Calculated properties

crystal	space group	case	theory	remark	result
4H-SiC	P63mc	P on C's site next to Sc on Si's site, on the quasi-cubic site of C and the quasi-cubic site of Si, net spin 1 μB at charge +1 and 0 μB at charge 0	HSE06	such energies were too low in their lab check	vertical photoluminescence energy for electron capture at charge +1 2.43 eV; vertical absorption energy for exciting a valence band electron to the defect at charge +1 0.71 eV
C (carbon)	Fd-3m	substitutional Cd, N↑ − N↓ equivalent to 3 μB at q = +1 and 2 μB at q = 0	HISS	such values missed their lab check	vertical photoluminescence energy for electron capture at charge +1 3.95 eV; vertical excitation energy from the defect level to the CBM, initial charge state 0 4.23 eV; vertical luminescence energy for valence-band hole capture, initial defect charge 0 1.79 eV; vertical absorption energy for exciting a valence band electron to the defect at charge +1 2.07 eV
hexagonal lanthanum(III) oxide	-	Sn substituting for La, spin magnetic moments of 0 and 1 μB in charge states +1 and 0, respectively, metastable in charge state +1	HSE06	one charge is never the lowest (negative U); the host also self-traps holes; such energies were too low in their lab check	vertical luminescence energy for valence-band hole capture, initial defect charge 0 1.53 eV; vertical absorption energy for exciting a valence band electron to the defect at charge +1 4.31 eV
C-type yttrium(III) oxide	-	Ti substituting for Y, Y site, CN = 6 (O), d_avg = 2.28 Å, M = 1 μB (q = 0), 2 μB (q = -1)	r2SCAN	the host also self-traps holes; such energies were too low in their lab check	vertical luminescence energy for valence-band hole capture, initial defect charge -1 3.46 eV
bixbyite In2O3	Ia-3	interstitial N, net spin 2 μB at charge +1 and 1 μB at charge 0	HSE06	the host also self-traps holes; such energies were too low in their lab check	vertical luminescence energy for valence-band hole capture, initial defect charge 0 1.07 eV
HfZrO4	Pc	S on O's site, on the O site with 1 Hf + 2 Zr neighbours at a mean 2.11 Å, net spin 0 μB at charge 0 and 1 μB at charge -1, in a metastable form at charge 0	HSE06	the host also self-traps holes; such energies were too low in their lab check	vertical luminescence energy for valence-band hole capture, initial defect charge -1 4.41 eV
alpha-Al2O3	R-3c	Si on Al's site next to interstitial H, net spin 1 μB at charge +1 and 0 μB at charge 0, in a metastable form at charge 0	HSE06	one charge is never the lowest (negative U); such energies were too low in their lab check	vertical photoluminescence energy for electron capture at charge +1 1.24 eV; vertical excitation energy from the defect level to the CBM, initial charge state 0 6.06 eV; vertical luminescence energy for valence-band hole capture, initial defect charge 0 2.05 eV; vertical absorption energy for exciting a valence band electron to the defect at charge +1 6.87 eV
m-hafnium dioxide	-	pair made of a H interstitial and Y substituting for Hf, N↑ − N↓ equivalent to 0 μB at q = 0 and 1 μB at q = -1	DD-r2SCAN	one charge is never the lowest (negative U); the host also self-traps holes; such values missed their lab check	vertical luminescence energy for valence-band hole capture, initial defect charge -1 4.99 eV